Calculations on gaseous BS (name: boron monosulfide) with binary-encounter-Bethe (BEB) theory on G0W0 levels//ωB97X-D3(BJ) (remark: not checked against measurements) yield an incident electron energy at maximum ionization cross section of 61 eV. With binary-encounter-Bethe (BEB) theory on G0W0 levels//ωB97X-D3(BJ), we obtain for gaseous SiFBr2I (name: dibromofluoroiodosilane) (remark: not checked against measurements) an incident electron energy at maximum ionization cross section of 64 eV. Calculations on gaseous In(MeCp) (name: (methylcyclopentadienyl)indium) with binary-encounter-Bethe (BEB) theory on G0W0 levels//ωB97X-D3(BJ) (remark: not checked against measurements) yield an incident electron energy at maximum ionization cross section of 70 eV. With binary-encounter-Bethe (BEB) theory on Hartree-Fock orbitals with an ωB97M-V threshold, we obtain for gaseous FeOF (name: fluorooxoiron) (remark: not checked against measurements; its ionization threshold is unsure; a ground state's spin is unsure) an incident electron energy at maximum ionization cross section of 104 eV. With binary-encounter-Bethe (BEB) theory on Hartree-Fock orbitals with an ωB97M-V threshold, we obtain for gaseous Si(OMe)3(Me-amd) (name: (N,N'-dimethylacetamidinato)trimethoxysilane) (remark: not checked against measurements) an incident electron energy at maximum ionization cross section of 82 eV. Calculations on gaseous PF2Br (name: bromodifluorophosphine) with binary-encounter-Bethe (BEB) theory on G0W0 levels//ωB97X-D3(BJ) (remark: not checked against measurements) yield an incident electron energy at maximum ionization cross section of 81 eV. With binary-encounter-Bethe (BEB) theory on G0W0 levels//ωB97X-D3(BJ), we obtain for gaseous ZnCl(NH2) (name: amidochlorozinc) (remark: not checked against measurements) an incident electron energy at maximum ionization cross section of 80 eV. Calculations on gaseous Al(iBu)Cl2 (name: dichloro(isobutyl)aluminium) with binary-encounter-Bethe (BEB) theory on G0W0 levels//ωB97X-D3(BJ) (remark: not checked against measurements) yield an incident electron energy at maximum ionization cross section of 70 eV. Calculations on gaseous SnCl2(NH3) (name: amminedichlorotin) with binary-encounter-Bethe (BEB) theory on G0W0 levels//ωB97X-D3(BJ) (remark: not checked against measurements) yield an incident electron energy at maximum ionization cross section of 62 eV. Calculations on gaseous Si2H6 (name: disilane) with binary-encounter-Bethe (BEB) theory on G0W0 levels//ωB97X-D3(BJ) (remark: not checked against measurements) yield an incident electron energy at maximum ionization cross section of 58 eV. Calculations on gaseous BH3 (name: borane) with binary-encounter-Bethe (BEB) theory on G0W0 levels//ωB97X-D3(BJ) (remark: not checked against measurements) yield an incident electron energy at maximum ionization cross section of 66 eV. With binary-encounter-Bethe (BEB) theory on Hartree-Fock orbitals with an ωB97M-V threshold, we obtain for gaseous BCl2(hfac) (name: dichloro(hexafluoroacetylacetonato)borane) (remark: not checked against measurements) an incident electron energy at maximum ionization cross section of 100 eV. Calculations on gaseous GeCl3(OH) (name: trichloro(hydroxy)germane) with binary-encounter-Bethe (BEB) theory on G0W0 levels//ωB97X-D3(BJ) (remark: not checked against measurements) yield an incident electron energy at maximum ionization cross section of 73 eV. Calculations on gaseous SiH2(PH3) (name: dihydrido(phosphine)silicon) with binary-encounter-Bethe (BEB) theory on G0W0 levels//ωB97X-D3(BJ) (remark: not checked against measurements) yield an incident electron energy at maximum ionization cross section of 54 eV. With binary-encounter-Bethe (BEB) theory on G0W0 levels//ωB97X-D3(BJ), we obtain for gaseous SiCl2(SMe) (name: dichloro(methanethiolato)silicon) (remark: not checked against measurements) an incident electron energy at maximum ionization cross section of 65 eV. Calculations on gaseous SiCl(NH2)2 (name: diamidochlorosilicon) with binary-encounter-Bethe (BEB) theory on G0W0 levels//ωB97X-D3(BJ) (remark: not checked against measurements) yield an incident electron energy at maximum ionization cross section of 70 eV. With binary-encounter-Bethe (BEB) theory on G0W0 levels//ωB97X-D3(BJ), we obtain for gaseous SnCl2(NMe2)2 (name: dichlorobis(dimethylamido)tin) (remark: not checked against measurements) an incident electron energy at maximum ionization cross section of 71 eV. Calculations on gaseous GeMe3(OSiMe3) (name: trimethyl(trimethylsiloxy)germane) with binary-encounter-Bethe (BEB) theory on G0W0 levels//ωB97X-D3(BJ) (remark: not checked against measurements) yield an incident electron energy at maximum ionization cross section of 71 eV.